{"compound": "strontium zinc oxide (SrZn3O4)", "space_group": "R-3m", "method": "rigid-ion Morse (force field)", "lowest optical phonon frequency at Γ (imaginary shown as negative) [cm^-1]": 94.73}
{"compound": "tin titanium sulfide (SnTiS4)", "space_group": "P-3m1", "method": "PBE+D3(BJ)", "lowest optical phonon frequency at Γ (imaginary shown as negative) [cm^-1]": 32.13}
{"compound": "aluminum indium phosphide (Al3InP4)", "space_group": "P-43m", "system": "+1% uniaxial strain along [001]", "method": "GFN1-xTB (tight binding)", "lowest optical phonon frequency at Γ (imaginary shown as negative) [cm^-1]": 78.80}
{"compound": "HfSSe", "space_group": "P21/m", "method": "PBE+D3(BJ)", "lowest optical phonon frequency at Γ (imaginary shown as negative) [cm^-1]": 58.66}
{"compound": "Ti2CN", "space_group": "R-3m", "system": "on the lattice of Zr2CN", "method": "SevenNet-l3i5 (machine-learned potential)", "lowest optical phonon frequency at Γ (imaginary shown as negative) [cm^-1]": -77.19}
{"compound": "manganese zirconium tungsten oxide (Mn2ZrWO8)", "space_group": "Amm2", "method": "PET-OMat-S (machine-learned potential)", "lowest optical phonon frequency at Γ (imaginary shown as negative) [cm^-1]": -167.9}
{"compound": "rubidium lead iodide (RbPbI3)", "space_group": "Pm-3m", "system": "at 2 GPa", "method": "LDA", "lowest optical phonon frequency at Γ (imaginary shown as negative) [cm^-1]": -26.08}
{"compound": "Ti7Cu3Al4", "space_group": "P4mm", "method": "EAM (force field)", "lowest optical phonon frequency at Γ (imaginary shown as negative) [cm^-1]": 34.07}
{"compound": "2H-Ag", "system": "-1.5% biaxial strain in the (0001) plane", "method": "PET-OMat-S (machine-learned potential)", "lowest optical phonon frequency at Γ (imaginary shown as negative) [cm^-1]": 60.49}
{"compound": "Hg2SeTe", "space_group": "P-4m2", "system": "-4.5% uniaxial strain along [001]", "method": "MACE-MPA-0 (machine-learned potential)", "lowest optical phonon frequency at Γ (imaginary shown as negative) [cm^-1]": 19.98}
{"compound": "zirconium platinum germanide (ZrPtGe)", "space_group": "F-43m", "method": "PBE", "lowest optical phonon frequency at Γ (imaginary shown as negative) [cm^-1]": 170.5, "average high-frequency dielectric constant": 17.81, "static refractive index n(0) averaged over directions": 4.220, "double refraction (ne − no)": 0.000}
{"compound": "BaSrZr2O6", "space_group": "Fm-3m", "method": "SevenNet-0 (machine-learned potential)", "lowest optical phonon frequency at Γ (imaginary shown as negative) [cm^-1]": -131.2}
{"compound": "Y-Ga compound YGa2", "space_group": "P6/mmm", "system": "+3% uniaxial strain along [0001]", "method": "LDA", "lowest optical phonon frequency at Γ (imaginary shown as negative) [cm^-1]": -39.97}
{"compound": "manganese telluride (MnTe)", "space_group": "P63/mmc", "method": "PBEsol", "remark": "not the ground state", "lowest optical phonon frequency at Γ (imaginary shown as negative) [cm^-1]": 120.0}
{"compound": "RbSe4I", "space_group": "F-43m", "method": "RPBE", "lowest optical phonon frequency at Γ (imaginary shown as negative) [cm^-1]": -129.5}
{"compound": "Ti2MoIr", "space_group": "Fm-3m", "method": "PBEsol", "lowest optical phonon frequency at Γ (imaginary shown as negative) [cm^-1]": 176.5}
{"compound": "TaPb2CGe2", "space_group": "P3m1", "method": "PET-OMAD-S (machine-learned potential)", "remark": "doubtful: it relaxed to a cell whose proportions differ from the given one's by over 8%", "lowest optical phonon frequency at Γ (imaginary shown as negative) [cm^-1]": -87.66}
{"compound": "BiSbTe3", "space_group": "Pmc21", "method": "PET-OMAD-S+D3(BJ) (machine-learned potential)", "lowest optical phonon frequency at Γ (imaginary shown as negative) [cm^-1]": 22.10}
{"compound": "3R-GaSe", "system": "+1.5% biaxial strain in the (0001) plane", "method": "rVV10", "lowest optical phonon frequency at Γ (imaginary shown as negative) [cm^-1]": 54.57}
{"compound": "strontium zirconium ruthenium oxide (Sr2ZrRuO6)", "space_group": "I4/m", "method": "MACE-MPA-0 (machine-learned potential)", "lowest optical phonon frequency at Γ (imaginary shown as negative) [cm^-1]": -44.27}
{"compound": "gallium aluminum antimonide (GaAlSb2)", "space_group": "R3m", "system": "+2% biaxial strain in the (0001) plane, other dimensions held", "method": "PBEsol", "lowest optical phonon frequency at Γ (imaginary shown as negative) [cm^-1]": 44.88}
{"compound": "AlB2-type ScZn2", "system": "at 3 GPa", "method": "SevenNet-0 (machine-learned potential)", "lowest optical phonon frequency at Γ (imaginary shown as negative) [cm^-1]": 72.96}
{"compound": "GaAlPSb", "space_group": "P3m1", "method": "SevenNet-0 (machine-learned potential)", "lowest optical phonon frequency at Γ (imaginary shown as negative) [cm^-1]": 70.41}
{"compound": "strontium niobium oxide (SrNbO3)", "space_group": "Pm-3m", "system": "on the lattice of SrTiO3", "method": "LDA", "remark": "doubtful", "lowest optical phonon frequency at Γ (imaginary shown as negative) [cm^-1]": 139.8}